Calculated properties

## KVHFCl2 (Pmmm, #47)
DFT (PBEsol) results
magnetization M: 0.33 μB per atom